{"compound": "TaRu7", "space_group": "P-6m2", "method": "DFT (r2SCAN)", "formation energy [eV per atom]": -0.10}
{"compound": "ordered Rb₂CuSb₀.₅P₀.₅", "space_group": "Amm2", "method": "r2SCAN+rVV10", "formation energy [eV per atom]": -0.39}
{"compound": "Pb₂Sb₂S₅", "space_group": "Pnma", "method": "r2SCAN+rVV10", "formation energy [eV per atom]": -0.48}
{"compound": "Pt₃Cu", "space_group": "R3̄m", "method": "DFT (r2SCAN)", "formation energy [eV per atom]": -0.09}
{"compound": "CsCdIBr2", "space_group": "P21/m", "method": "r2SCAN+rVV10", "formation energy [eV per atom]": -1.33}
{"compound": "Hf3TaN", "space_group": "Pmn21", "method": "DFT (r2SCAN)", "formation energy [eV per atom]": -0.75}
{"compound": "K₃SiS₃", "space_group": "C2/m", "method": "r2SCAN+rVV10", "formation energy [eV per atom]": -1.35}
{"compound": "CaMg₁₄VO₁₆", "space_group": "Pmmm", "method": "r2SCAN+U", "formation energy [eV per atom]": -2.96}
{"compound": "Rb(O₂)₄F₆", "space_group": "P1̄", "method": "r2SCAN+rVV10", "formation energy [eV per atom]": -0.48}
{"compound": "LaSc₂Pd₂", "space_group": "I4/mmm", "method": "DFT (r2SCAN)", "formation energy [eV per atom]": -0.66}
{"compound": "PbZnBP₂O₉", "space_group": "P1̄", "method": "DFT (r2SCAN)", "formation energy [eV per atom]": -2.08}
{"compound": "P11I3", "space_group": "Cm", "method": "r2SCAN+rVV10", "formation energy [eV per atom]": 0.04}
{"compound": "LaRh₃", "space_group": "R3̄m", "method": "DFT (r2SCAN)", "formation energy [eV per atom]": -0.55}
{"compound": "ordered AgI₀.₂₅Br₀.₇₅", "space_group": "Pmn2₁", "method": "r2SCAN+rVV10", "formation energy [eV per atom]": -0.33}
{"compound": "KP₅", "space_group": "Pmc2₁", "method": "r2SCAN+rVV10", "formation energy [eV per atom]": -0.30}
{"compound": "Y₆CO₂N₃", "space_group": "C2/m", "method": "DFT (r2SCAN)", "formation energy [eV per atom]": -2.21}